CdSn2Se2Te (No. 156), ε_biax = -3% in the (0001) plane by DFT (PBEsol) → minimum optical phonon frequency ω_min at the Γ point (imaginary modes negative) 61.95 cm^-1
NbSi4C5 (I-4) by PET-OMAD-S (machine-learned potential) → atomic volume 11.1 Å3/atom
BeBiO3 (No. 146) by DFT-LDA (remark: doubtful) → average electronic part of the relative permittivity 6.740, orientationally averaged refractive index in the long-wavelength limit 2.596
CuAgGeS2Te (Cm) by r2SCAN meta-GGA → a 12.99 angstrom, unit-cell parameter b 4.015 angstrom, c 5.837 angstrom, calculated density 5.260 g/cc, nearest-neighbor distance averaged over all atoms 2.355 angstrom, β (conventional cell) 115.4 degrees
zircon-type ScAsO4 (I41/amd) by LAK (remark: doubtful: it includes the strain energy of another functional's geometry) → formation energy from the elements -2.56 eV atom⁻¹
LaRhP (No. 109), uniaxial strain ε = -2.4% along [110] by PBEsol+DMFT → highest long-lived on-site d-electron moment in the paramagnetic (PM) phase 0.056 Bohr magnetons, largest instantaneous d-shell magnetic moment 1.181 Bohr magnetons, quasiparticle mass enhancement factor m*/mb 1.062
GaAl2P2As (I-4m2) by DFT-LDA → theoretical bandgap energy 1.41 eV
Ga3AlN2P2 (No. 35) by HISS → atomic volume 15.0 Å3/atom
HfPtAgCu (No. 119), at the lattice parameters of HfPtPdCu by HSE06 hybrid DFT → average DOS within approximately ±0.2 eV of the Fermi level 0.275 states/eV per atom, mean magnitude of the group velocity on the Fermi surface 4.470 10⁵ m/s
TiCu5Sb (No. 123) by DFT (PBEsol) (remark: without LO-TO splitting) → ω_max(Γ) 270 cm^-1
CuAl (No. 191) by optB86b-vdW → average DOS within approximately ±0.2 eV of the Fermi level 0.289 states/eV per atom
CuRh3Al4 (Pmmm) by SevenNet-l3i5 (machine-learned potential) (remark: without LO-TO splitting) → ω_max(Γ) 347 cm^-1
Ba3As2 (P-3m1) by r2SCAN meta-GGA → formation energy from the elements -1.32 eV atom⁻¹
LiSr2NS (No. 123) by DFT (PBEsol) → GH 40.08 GPa, Young's modulus E in the Hill approximation 97.53 GPa, second-order elastic constant C11 141.8 GPa, second-order elastic constant C12 32.67 GPa, second-order elastic constant C13 15.91 GPa
BaMgAl (No. 139), uniaxial strain ε = -2% along [110] by r2SCAN meta-GGA → mean ε_trans 0.566 %
ZnIn2Se4 (No. 111), ε_biax = -2% in the (001) plane by DFT-LDA (remark: without LO-TO splitting) → ω_max(Γ) 230 cm^-1